{"compound": "AlN(10-10), with one OH on each top Al and one H on each top N", "system": "band of the O-H stretch of weakly hydrogen-bonded OH bonded to Al and Mo (one mode per cell) at the reacting site after the step O-H* + MoO2Cl2 → O-MoO2Cl* + HCl, 0.9 nm² cell", "method": "r²SCAN+rVV10", "remark": "the product may have lower forms", "average length of the bonds undergoing the stretching vibration [Å]": 0.968, "Cartesian interatomic force constant along the bond [eV/Å²]": 46.7, "length of the H···O hydrogen bond [Å]": 2.31}
{"compound": "H/Si(110) (H-capped everywhere but the reacting site)", "system": "band of the antisymmetric Si-H stretch of SiH3 bonded to Si (one mode per cell) at the reacting site after the step Si2H6(g) → Si2H5* + H* (at two bonded surface atoms (bare Si and bare Ge)), 1.3 nm² cell", "method": "r²SCAN+rVV10", "remark": "the product may have lower forms", "average length of the bonds undergoing the stretching vibration [Å]": 1.483, "Cartesian interatomic force constant along the bond [eV/Å²]": 16.8}
{"compound": "amorphous SiO2 surface with 4.1 OH groups per nm²", "system": "band of the symmetric C-H stretch of CH3 bonded to C (2 modes per cell) at the reacting site after the step O-H* + SiMe3(NEt2) → O-SiMe2(NEt2)* + CH4, 1.5 nm² cell", "method": "rev-vdW-DF2", "remark": "one small patch, and a learned potential made the glass; the product may have lower forms", "average length of the bonds undergoing the stretching vibration [Å]": 1.102}
{"compound": "bare (110)-oriented Mo", "system": "band of the symmetric W-F stretch of F bonded to Mo and W (one mode per cell) at the reacting site after the step WF5* → WF4* + F* (earlier: WF6 dissociates at its bond to F), 1.1 nm² cell", "method": "r²SCAN+rVV10", "remark": "other bonds also changed, which the equation doesn't show; the product may have lower forms", "average length of the bonds undergoing the stretching vibration [Å]": 1.964, "Cartesian interatomic force constant along the bond [eV/Å²]": 14.0}
{"compound": "bare (111)-oriented Ir", "system": "band of the symmetric C-H stretch of CH3 bonded to Si (3 modes per cell) at the reacting site before the step SiMe3* → SiMe2* + Me* (earlier: SiMe3(NMe2) dissociates at its bond to NMe2), 1.0 nm² cell", "method": "rev-vdW-DF2", "average length of the bonds undergoing the stretching vibration [Å]": 1.105}
{"compound": "β-Si3N4(0001) with 6.0 NH2 and 6.0 NH per nm²", "system": "band of the Si-N stretch of NH2 bonded to Hf and Si (4 modes per cell) at the reacting site after the step N-H* + Hf(OMe)4 → N-Hf(OMe)3* + MeOH, 1.5 nm² cell", "method": "r²SCAN+rVV10", "remark": "the product may have lower forms", "average length of the bonds undergoing the stretching vibration [Å]": 1.748, "Cartesian interatomic force constant along the bond [eV/Å²]": 17.7, "band composition (share of the assigned motion) [%]": 60}
{"compound": "Ru(0001), with a quarter layer of O in hcp hollows (2×2)", "system": "band of the C-H stretch of CH3 bonded to N (the highest in wavenumber of 3 such; 3 modes per cell) at the reacting site after the step Ti(NMe2)4 → Ti(NMe2)3* + NMe2*, 1.0 nm² cell", "method": "r²SCAN+rVV10", "remark": "the product may have lower forms", "average length of the bonds undergoing the stretching vibration [Å]": 1.099, "Cartesian interatomic force constant along the bond [eV/Å²]": 28.1}
{"compound": "GaN(0001) with three OH and one H2O per four surface Ga atoms (one adsorbate on each)", "system": "band of the O-H stretch of weakly hydrogen-bonded OH bonded to Ga (the lower in wavenumber of 2 such; 5 modes per cell), 1.0 nm² cell", "method": "r²SCAN+rVV10", "remark": "the slab has an unscreened polarization field", "average length of the bonds undergoing the stretching vibration [Å]": 0.970, "Cartesian interatomic force constant along the bond [eV/Å²]": 46.4, "length of the H···O hydrogen bond [Å]": 2.30}
{"compound": "bare Al(111)", "system": "band of the C-C stretch of CH bonded to two C (mixed with the bend of CH bonded to two C; the highest in wavenumber of 4 such; one mode per cell) at the reacting site after the step RuCp2 → Ru(C5H5)* + C5H5*, 1.1 nm² cell", "method": "r²SCAN+rVV10", "remark": "the product may have lower forms", "average length of the bonds undergoing the stretching vibration [Å]": 1.395, "Cartesian interatomic force constant along the bond [eV/Å²]": 31.9, "band composition (share of the assigned motion) [%]": 61}
{"compound": "hydroxylated m-HfO2(-111) with 2.3 terminal and 2.3 bridging OH groups per nm²", "system": "band of the symmetric C-H stretch of CH2 bonded to C and Ga (one mode per cell) at the reacting site after the step O-H* + GaEt3 → O-GaEt2* + C2H6, 1.3 nm² cell", "method": "r²SCAN+rVV10", "remark": "the product may have lower forms", "average length of the bonds undergoing the stretching vibration [Å]": 1.097, "Cartesian interatomic force constant along the bond [eV/Å²]": 29.0}
{"compound": "W(110), with half a layer of O in threefold hollows (2×1)", "system": "band of the symmetric C-H stretch of CH3 bonded to N (one mode per cell) at the reacting site after the step SiMe3(NMe2) → SiMe3* + NMe2*, 1.1 nm² cell", "method": "DFT-PBEsol", "remark": "the product may have lower forms", "average length of the bonds undergoing the stretching vibration [Å]": 1.106}
{"compound": "Ge(100)-(2×1) with 0.5 ML OH and 0.5 ML H (one of each on every dimer, OH all on one side of the row)", "system": "band of the Ge-O stretch of OH bonded to Ge (3 modes per cell) at the reacting site before the step O-H* + MoO2Cl2 → O-MoO2Cl* + HCl, 1.3 nm² cell", "method": "DFT-PBEsol", "average length of the bonds undergoing the stretching vibration [Å]": 1.822}
{"compound": "Si0.5Ge0.5(100), with OH on each dimer's Si and H on its Ge, on alternate sides of the row", "system": "band of the Si-O stretch of OH bonded to Si (mixed with the bend of OH bonded to Si; motion of the slab's own bonds; the lower in wavenumber of 2 such; 3 modes per cell) at the reacting site before the step O-H* + HfCl4 → O-HfCl3* + HCl, 1.2 nm² cell", "method": "DFT-PBEsol", "remark": "one random arrangement of the alloy", "average length of the bonds undergoing the stretching vibration [Å]": 1.670}
{"compound": "bare Rh(111)", "system": "band of the antisymmetric Hf-Cl stretch of Cl bonded to Hf and Rh (one mode per cell) at the reacting site after the step HfCl4 → HfCl3* + Cl*, 1.0 nm² cell", "method": "rev-vdW-DF2", "remark": "the product may have lower forms", "average length of the bonds undergoing the stretching vibration [Å]": 2.404}
{"compound": "amorphous InGaZnO4 surface with 6.9 OH groups per nm²", "system": "band of the symmetric Si-Cl stretch of Cl bonded to Si (mixed with the skeletal bend at Si bonded to Cl, two O and Si; one mode per cell) at the reacting site after the step O-H* + O-Si(SiCl3)Cl2* → (O)2Si(SiCl3)Cl* + HCl (earlier: Si2Cl6 binds at O-H and loses Cl as HCl; SiCl3 = trichlorosilyl), 1.2 nm² cell", "method": "r²SCAN+rVV10", "remark": "one small patch, and a learned potential made the glass; the product may have lower forms", "average length of the bonds undergoing the stretching vibration [Å]": 2.048, "Cartesian interatomic force constant along the bond [eV/Å²]": 14.9}
{"compound": "m-ZrO2(-111) surface without adsorbates", "system": "band of the antisymmetric Zr-O stretch of O bonded to Hf and three Zr (mixed with the Zr-O stretch of O bonded to Hf and two Zr; one mode per cell) at the reacting site after the step HfCl3* → HfCl2* + Cl* (earlier: HfCl4 dissociates at its bond to Cl), 1.3 nm² cell", "method": "r²SCAN+rVV10", "remark": "the product may have lower forms", "average length of the bonds undergoing the stretching vibration [Å]": 2.347, "Cartesian interatomic force constant along the bond [eV/Å²]": 2.7}
{"compound": "clean Si0.25Ge0.75(001)(2×1)", "system": "band of the antisymmetric B-H stretch of BH2 bonded to Si (one mode per cell) at the reacting site after the step BH3(g) → BH2* + H* (at the two atoms of one dimer (bare Si and bare Si)), 2.5 nm² cell", "method": "r²SCAN+rVV10", "remark": "the product may have lower forms", "average length of the bonds undergoing the stretching vibration [Å]": 1.194, "Cartesian interatomic force constant along the bond [eV/Å²]": 22.1}